Calculated properties

| Formula | Theory | Remark | Result |
|---|---|---|---|
| 2D heterostructure MoSeS/HfNCl | HSE06 with r2SCAN's spin-orbit shift | - | calculated E_g(HfNCl) 3.37 eV; calculated E_g(MoSeS) 1.94 eV |
| 2D heterostructure InOCl/MoSi2N4 | HSE06 with r2SCAN's spin-orbit shift | - | calculated E_g(MoSi2N4) 2.40 eV; calculated E_g(InOCl) 4.25 eV |
| ZrSeS on antimonene | HSE06 with r2SCAN's spin-orbit shift | unreliable, as it has next to no gap | calculated E_g(antimonene) 1.47 eV; calculated E_g(ZrSeS) 1.38 eV |
| 2D heterostructure Mo0.5W0.5S2/MoSeS | HSE06 with r2SCAN's spin-orbit shift | - | calculated E_g(MoSeS) 1.94 eV; calculated E_g(Mo0.5W0.5S2) 2.05 eV |
| 2D heterostructure PtO2/WSeTe | HSE06 with r2SCAN's spin-orbit shift | unreliable, as it has next to no gap | calculated E_g(WSeTe) 1.49 eV; calculated E_g(PtO2) 3.43 eV |
| 2D heterostructure Mg(OH)2/GaGeTe | HSE06 with r2SCAN's spin-orbit shift | - | calculated E_g(GaGeTe) 1.58 eV; calculated E_g(Mg(OH)2) 4.69 eV |
| MoO3 on PtSe2 | HSE06 with r2SCAN's spin-orbit shift | unreliable, as it has next to no gap | calculated E_g(PtSe2) 1.74 eV; calculated E_g(MoO3) 3.04 eV |
| 2D heterostructure MoSe2/ZrSe2 | HSE06 with r2SCAN's spin-orbit shift | - | calculated E_g(ZrSe2) 1.08 eV; calculated E_g(MoSe2) 1.79 eV |
| 2D heterostructure WSeS/MoSeS | HSE06 with r2SCAN's spin-orbit shift | - | calculated E_g(MoSeS) 1.94 eV; calculated E_g(WSeS) 1.90 eV |
| 2D heterostructure BiITe/BiOBr | HSE06 with r2SCAN's spin-orbit shift | - | calculated E_g(BiOBr) 3.08 eV; calculated E_g(BiITe) 1.17 eV |
| 2D heterostructure GeI2/MgAl2S4 | HSE06 with r2SCAN's spin-orbit shift | - | calculated E_g(MgAl2S4) 3.02 eV; calculated E_g(GeI2) 2.66 eV |
| 2D heterostructure WS2/WSe2 | HSE06 with r2SCAN's spin-orbit shift | - | calculated E_g(WSe2) 1.72 eV; calculated E_g(WS2) 2.04 eV |
| 2D heterostructure MgI2/GeH | HSE06 with r2SCAN's spin-orbit shift | - | calculated E_g(GeH) 1.95 eV; calculated E_g(MgI2) 4.25 eV |
| CaI2 on MoTe2 | HSE06 with r2SCAN's spin-orbit shift | - | calculated E_g(MoTe2) 1.37 eV; calculated E_g(CaI2) 4.65 eV |
| 2D heterostructure PbO/HfS2 | HSE06 with r2SCAN's spin-orbit shift | unreliable, as it has next to no gap | calculated E_g(HfS2) 2.01 eV; calculated E_g(PbO) 3.56 eV |
| MoSTe on antimonene | HSE06 with r2SCAN's spin-orbit shift | - | calculated E_g(antimonene) 1.47 eV; calculated E_g(MoSTe) 1.49 eV |
| GaSe on MoSTe | HSE06 with r2SCAN's spin-orbit shift | - | calculated E_g(MoSTe) 1.49 eV; calculated E_g(GaSe) 2.98 eV |
| WSSe on MgPSe3 | HSE06 with r2SCAN's spin-orbit shift | - | calculated E_g(MgPSe3) 3.04 eV; calculated E_g(WSSe) 1.90 eV |
| 2D heterostructure YOBr/Mo0.25W0.75Se2 | HSE06 with r2SCAN's spin-orbit shift | - | calculated E_g(Mo0.25W0.75Se2) 1.74 eV; calculated E_g(YOBr) 5.89 eV |
| ZnPS3 on InSe | HSE06 with r2SCAN's spin-orbit shift | - | calculated E_g(InSe) 2.39 eV; calculated E_g(ZnPS3) 3.43 eV |
| 2D heterostructure Mo0.75W0.25S2/PtS2 | HSE06 with r2SCAN's spin-orbit shift | - | calculated E_g(PtS2) 2.62 eV; calculated E_g(Mo0.75W0.25S2) 2.06 eV |
| MoTe2 on WSSe | HSE06 with r2SCAN's spin-orbit shift | - | calculated E_g(WSSe) 1.90 eV; calculated E_g(MoTe2) 1.37 eV |
| 2D heterostructure WTeSe/PtSeTe | HSE06 with r2SCAN's spin-orbit shift | - | calculated E_g(PtSeTe) 1.13 eV; calculated E_g(WTeSe) 1.49 eV |
| InOBr on WSeTe | HSE06 with r2SCAN's spin-orbit shift | - | calculated E_g(WSeTe) 1.49 eV; calculated E_g(InOBr) 3.65 eV |
| WSi2N4 on SnS | HSE06 with r2SCAN's spin-orbit shift | - | calculated E_g(SnS) 2.13 eV; calculated E_g(WSi2N4) 2.73 eV |
| 2D heterostructure phosphorene/GaGeTe | HSE06 with r2SCAN's spin-orbit shift | - | calculated E_g(GaGeTe) 1.58 eV; calculated E_g(phosphorene) 1.55 eV |
| BiBrTe on GaS | HSE06 with r2SCAN's spin-orbit shift | - | calculated E_g(GaS) 3.30 eV; calculated E_g(BiBrTe) 1.41 eV |
| BN on GeSe | HSE06 with r2SCAN's spin-orbit shift | - | calculated E_g(GeSe) 1.82 eV; calculated E_g(BN) 5.65 eV |
| 2D heterostructure PbO/SbI3 | HSE06 with r2SCAN's spin-orbit shift | - | calculated E_g(SbI3) 2.42 eV; calculated E_g(PbO) 3.56 eV |
| 2D heterostructure PtSe2/GaGeTe | HSE06 with r2SCAN's spin-orbit shift | - | calculated E_g(GaGeTe) 1.58 eV; calculated E_g(PtSe2) 1.74 eV |
| 2D heterostructure PbO/MoSi2N4 | HSE06 with r2SCAN's spin-orbit shift | - | calculated E_g(MoSi2N4) 2.40 eV; calculated E_g(PbO) 3.56 eV |
| 2D heterostructure CdI2/BiTeI | HSE06 with r2SCAN's spin-orbit shift | - | calculated E_g(BiTeI) 1.17 eV; calculated E_g(CdI2) 3.12 eV |